Simulation summary

- AuSn₂ [No. 225], neutral Au vacancy, 24-atom cell, Sn-rich: PET-MAD-S 1.6 (machine-learned potential) E_form 0.70 eV
- Zn₂SSe [No. 156], neutral interstitial O atom, 36-atom cell, from the pure elements: PW91 (remark: doubtful: it includes the strain energy of another functional's geometry) E_form 0.26 eV
- Co₃NiSi₈ [No. 65], neutral Si interstitial, 24-atom cell, from the pure elements: PBE (remark: doubtful: it includes the strain energy of another functional's geometry) E_form 3.61 eV
- Re2C [P63/mmc], neutral Re vacancy, 24-atom cell, C-rich: PET-OMAD-S (machine-learned potential) E_form 4.46 eV
- MoSSe [No. 187], neutral antisite S on the Mo sublattice (next to 6 Se), 24-atom cell, from the pure elements: PET-OMat-S+D3(BJ) (machine-learned potential) E_form 4.52 eV
- WB (tungsten monoboride) [No. 15], neutral B vacancy, 32-atom cell, B-rich: r2SCAN (remark: doubtful: it includes the strain energy of another functional's geometry) E_form 0.20 eV
- GaAl₃N₄ [No. 8], neutral N vacancy (site 6 of 8), 32-atom cell, from the pure elements: PET-OMat-S (machine-learned potential) E_form 4.13 eV
- Pt3S2Se4 [C2/m], neutral Se-on-S antisite, 27-atom cell, from the pure elements: rev-vdW-DF2 E_form 0.12 eV